Calculated properties

a free-standing (201) film of 3 cation layers cut from antipolar orthorhombic (Pbca) ZrO2, indexed on a 10.1 × 5.3 × 5.1 Å cell, bare by PBEsol on r²SCAN+rVV10 geometries (remark: not checked against measurements) → energy of the crystal that it was cut from relative to the bulk monoclinic (P21/c) phase 41.0 meV per cation
polar orthorhombic (Pca21) Hf0.5Zr0.5O2 with Mg on 3.12% of the cation sites and compensating vacancies on 1.56% of the O sites, (111) film at -2% biaxial strain, one quasi-random Zr16Hf15MgO63 cell, uniform polarization reversal through the tetragonal structure by DFT (PBEsol) (remark: the same calculation in r2SCAN+rVV10 missed its lab check; the tetragonal structure is distorted; real films switch at far lower fields) → intrinsic coercive field from the path's steepest slope (forward) 11.9 MV/cm, intrinsic coercive field from the path's steepest slope (backward) 8.3 MV/cm
isolated slab of 8 cation layers cleaved from bulk α-Al2O3 (corundum, R-3c) along the (0001) plane, Miller indices referred to a 4.8 × 4.8 × 13.0 Å cell, under -2% biaxial strain, clean surfaces by r²SCAN+rVV10 (remark: not checked against measurements) → spacing between cation layers 1 and 2 (counted from the surface, mean of both faces) 1.759 Å, spacing between cation layers 2 and 3 (counted from the surface, mean of both faces) 2.247 Å, spacing between cation layers 3 and 4 (counted from the surface, mean of both faces) 2.189 Å, spacing between cation layers 4 and 5 (counted from the surface, mean of both faces) 2.175 Å
reaction MoOCl4(g) + 3 HCOOH(g) → Mo(s) + 3 CO2(g) + 4 HCl(g) + H2O(g) by optB88-vdW//rev-vdW-DF2 (remark: this method missed its lab check, putting depositions too far uphill) → electronic reaction energy 1.05 eV, reaction free energy with each gas at 1 bar (200 °C) -1.73 eV, reaction free energy with each gas at 1 bar (300 °C) -2.23 eV, reaction free energy with each gas at 1 bar (400 °C) -2.73 eV